## Zr diffusion along the (10-12)[1-210] symmetric tilt grain boundary in hcp Ru
RPBE results
remark: the same calculation in r2SCAN missed its lab check
activation energy for diffusion along [1-210] (including any defect formation energy): 3.42 eV
activation energy for diffusion along [10-1-1] (including any defect formation energy): 4.30 eV
activation energy difference relative to bulk diffusion, along the easiest direction: -1.01 eV
activation energy in the easiest direction minus the bulk value, plus the segregation energy: -1.95 eV

## hexagonal La2O3, Fe-for-La substitution (FeLa), charge +1, spin 3, about Cs symmetry, nucleus: O with 1 Fe at 1.90 Å and 3 La at 2.49 to 2.67 Å, 1.9 Å from the atom with the most spin, mean of 2 alike
DD-PBE0 on HSE06 geometries results
remark: the sign means little, as η is near 1
¹⁷O NQCC: -1.53 MHz

## InF3(01-12), ligand transfer F* + BBr3 → Br* + BFBr2, which hands Br to a top In atom (originally bonded to 6 F), A = 1.17 nm² per surface cell
ωB97M-V//r2SCAN+rVV10 results
remark: r2SCAN+rVV10 missed its lab check on barriers; a more strongly bound state lies off this path; includes a rearrangement after desorption; no saddle was found
overall energy barrier, desorption included (largest energy rise from any state to any later state): 0.34 eV

## the reaction Al(CH3)2Cl* → Al(CH3)Cl* + CH3* on Al/Ni-terminated NiAl(110) precovered with 2.4 acac per nm², 1.64 nm² cell, acac: acetylacetonate
RPBE//rev-vdW-DF2 results
remark: the saddle has no imaginary mode on a rigid slab; the clean surface's cell may differ in width
TS energy shift, covered minus clean surface, gas-referenced: 1.21 eV

## thermal ALD of TaN on N-terminated ε-TaN(10-11) from TaBr5, then NH3, then H2, doses: 10 Pa for 2 s then 100 Pa for 10 s then 100 Pa for 10 s, with 5 s purges
a mean-field microkinetic model on optB88-vdW//rev-vdW-DF2 (worse than guessing on published processes) results
remark: this model missed its lab check; the model lacks some of a nitride's states, so a lack of growth may be false; no growth of TaN; that may be false, as this functional puts deposition too far uphill; the amount may depend on the film's assumed reach
net N growth per cycle at 400 °C: -0.017 atoms/nm²
net Ta growth per cycle at 400 °C: -0.017 atoms/nm²

## Hf substituting for one Si atom in the first atomic plane of the Si-terminated (021) surface of TiSi2 in the C49 structure, axes a < c < b
RPBE on rescaled rev-vdW-DF2 geometries results
remark: the same calculation in rev-vdW-DF2 missed its lab check on pure metals; the real surface would probably be partly covered by its own adatoms; metastable, as the impurity lies lower away from the site
E_f(Hf_Si) with respect to solid Hf and Si: 0.91 eV
solute segregation energy (zero at the corresponding site 5.4 Å deep, negative where this site is more stable): -0.38 eV

## amorphous InGaZnO4, In atom (with a share of the trapped electrons; neighbours O at 2.12, 2.13, 2.21 and 2.27 Å; nearest metal In at 2.83 Å; 1.78 Å from the defect) at an O vacancy with one H 3.5 Å away (charge -1; as H on metal; the missing O was bonded to 3 In and 1 Ga; the metals nearest to the vacant site are In at 1.6 Å, In at 1.8 Å, In at 2.2 Å, Zn at 3.5 Å and Ga at 3.6 Å)
HSE06 on r2SCAN geometries results
remark: such values missed their lab check, which had only other elements; a learned potential made the glass; metals trap two of the electrons, and in HSE06 such forms are almost never as stable as charge +1
¹¹⁵In nuclear quadrupole coupling constant (C_Q): -139 MHz
electric-field-gradient (EFG) asymmetry η: 0.72

## a free-standing (-111) film of 6 cation layers cut from monoclinic (P21/c) Hf0.5Zr0.5O2, Hf and Zr in alternate planes, with 2 H2O taken up on each face, doped with 1 La for Hf and 1 interstitial H per 44 Å² cell, dopants in the outermost cation layer at the face with the higher vacuum level before doping
r2SCAN on r2SCAN+rVV10 geometries results
remark: the same calculation in r2SCAN+rVV10 missed its lab check
energy change on moving La from the middle of the film to the given site (negative if favorable): -1.522 eV per La

## perovskite phase of KTaO3, +2% biaxially strained (111) film, Cm structure
r2SCAN+rVV10 results
remark: not checked against measurements
elastic strain energy relative to the stress-free state: 57.5 meV per formula unit
mean of the two in-plane principal stresses (tension taken as positive): 7.0 GPa

## the gas-phase ligand exchange Ru(C2H5)Cp(CO)2 + TiCl4 → RuCpCl(CO)2 + Ti(C2H5)Cl3
transition-state theory with Eckart tunneling on PW6B95-D3(BJ)//ωB97X-D3(BJ) results
remark: not checked against measurements
decadic logarithm of the reaction rate constant in cm³ per molecule per second at 100 °C in the high-pressure limit: -32.1
decadic logarithm of the reaction rate constant in cm³ per molecule per second at 200 °C in the high-pressure limit: -28.5
decadic logarithm of the reaction rate constant in cm³ per molecule per second at 300 °C in the high-pressure limit: -26.2
decadic logarithm of the reaction rate constant in cm³ per molecule per second at 400 °C in the high-pressure limit: -24.6

## additional iridium atom in the amorphous GeO2 matrix, in the +1 charge state, mean over the most stable site of each cell
r2SCAN meta-GGA results
remark: a learned potential made the glass
Bader charge of Ir: 0.83 e
N↑ − N↓: 0.0 Bohr magnetons

## amorphous Ga-Zn-O with Ga:Zn = 1:2, Ga atom (bonded to 4 O; 3.86 Å from the defect) at an O vacancy holding one H (charge +1; as H on metal; the missing O was bonded to 2 Ga and 1 Zn; nearest metals Ga at 2.1 Å, Zn at 2.3 Å, Ga at 2.4 Å, Ga at 3.0 Å and Zn at 3.2 Å)
r2SCAN meta-GGA results
remark: not checked against measurements; a learned potential made the glass; includes a lasting rearrangement of the glass; without the cell's charged background, about 0.2 eV higher per unit of positive charge; with the core hole its sign may differ
initial-state Ga 1s core-level binding energy shift relative to the Ga average in the defect-free film: 0.52 eV
initial-state Ga 1s core-level binding energy shift relative to the same atom in the defect-free structure: 0.26 eV

## a shorted capacitor of polar (Pca21) Hf0.5Zr0.5O2 (001) between Ti-ended TiN(111) electrodes, 8 cation planes thick, ordered alloy, rock-salt TiN strained to fit the film, single domain, polarization counted from cubic fluorite, with Ge in place of all the outermost cations at its top interface
RPBE on r2SCAN+rVV10 geometries results
remark: not checked against measurements; an interface reacted; such voltages were far off in lab checks, mostly with the wrong sign
built-in potential Vbi (n-type Schottky barrier at the top electrode minus that at the bottom, at D = 0): 1.42 V

## O-attack of NH2OH on the Si–N bond of SiF3–N(SiH3)2 (Si3N4 cluster model) in aqueous solution, cleaving that bond, 3 added explicit waters, c(etchant) = 1 mol/L, along the associative path
ωB97M-V/SMD//B3LYP-D4 results
remark: this method missed its lab check; ωB97M-V's Si-N barriers are far below those from measured etch rates
gas-phase electronic contribution to the activation free energy at 25 °C: 22.0 kJ/mol
implicit solvation contribution to the free energy barrier at 25 °C: 49.2 kJ/mol
vibrational zero-point term in the activation Gibbs energy at T = 25 °C: -6.7 kJ/mol
thermal enthalpy term in the activation free energy at 25 °C: 2.2 kJ/mol
−TΔS contribution to ΔG‡ at 25 °C: -8.4 kJ/mol

## SiHI2 adsorbed on Si-terminated Mo3Si(110) precovered with 3.7 N(CH3)2 per nm², 1.35 nm² cell
optB88-vdW//rev-vdW-DF2 results
remark: the same calculation in rev-vdW-DF2 missed its lab check on clean surfaces; the layer rearranges into a higher form than its reference, and a lower one may exist; the search may have missed a lower arrangement of the layer
formation energy relative to HI(g), SiH4(g) and H2(g): -2.64 eV

## beta-N4Si3, complex of an O-for-N substitution and a N vacancy (ON–VN), 3-fold Si-coordinated N site (mean distance 1.73 Å) and 3-fold Si-coordinated N site (mean distance 1.74 Å), total magnetic moment 1 μB for q = +1 and 0 μB for q = 0
DD-r2SCAN + one-dimensional multiphonon theory with HSE06 coupling results
remark: one charge is never the lowest (negative U); depends on where the coupling is taken; such values missed their lab check badly, and real capture can be far faster
hole trapping cross-section at room temperature, direct multiphonon mechanism, trap charge 0 before capture: 5.8e-20 cm²